First-principles data

- La2S3 (Pnma), (101) surface, ending in La (out of LaS) over S (out of LaS) and S: r²SCAN+rVV10 tensile surface stress averaged over directions 0.0 N/m
- orthorhombic CaBiVO5 (Pbca), (010) surface, outermost layer Bi, subsurface O: r2SCAN meta-GGA tensile surface stress averaged over directions 0.4 N/m